Computed values

crystal & symmetry & case & theory & remark & result \\
\hline
tetragonal Ag$_{2}$ScAlTe$_{4}$ & I$\bar{4}$, #82 & - & r2SCAN+rVV10 & - & average second-order on-site IFC of Ag atoms 49 N/m; average second-order on-site IFC of Sc atoms 130 N/m; average second-order on-site IFC of Al atoms 131 N/m; average second-order on-site IFC of Te atoms 109 N/m \\
tetragonal ZnGa$_{2}$SiAs$_{4}$ & I$\bar{4}$2m, #121 & - & r2SCAN & - & centre of the most intense infrared absorption band 385 cm-1; integrated intensity of the strongest infrared absorption band 434 km/mol; sum of infrared (IR) band intensities 1516 km/mol; largest ω$_{LO}$ among the polar modes 392 cm-1 \\
triclinic NbSe$_{2}$Cl$_{2}$ & P$\bar{1}$, #2 & CB electrons & r2SCAN + spin-orbit coupling & The undoped crystal's own electrons and holes change the coefficient by 10 μV/K or more up to 10¹⁸ per cm³ at 900 K, and the second set's often at heavier doping and lower temperature too. Those values hang on the gap, and on giving electrons and holes the same relaxation time. r2SCAN usually makes a gap too narrow. HSE06 gives these bands a gap of 1.87 eV & thermoelectric power at 900 K and a carrier density of 1e+18 cm⁻³ -592 μV K⁻¹; thermoelectric power at 900 K and a carrier density of 1e+19 cm⁻³ -551 μV K⁻¹; thermoelectric power at 900 K and a carrier density of 1e+20 cm⁻³ -355 μV K⁻¹; thermoelectric power at 900 K and a carrier density of 1e+21 cm⁻³ -153 μV K⁻¹ \\
trigonal Pd$_{3}$P$_{2}$Se$_{6}$S$_{2}$ & P$\bar{3}$m1, #164 & positive charge carriers (holes) & HSE06 + spin-orbit coupling & - & largest ratio of power factor to scattering time at room temperature 20 ×10¹⁰ W/(m K² s); largest ratio of power factor to scattering time at 600 K 29 ×10¹⁰ W/(m K² s); largest ratio of power factor to scattering time at 900 K 32 ×10¹⁰ W/(m K² s) \\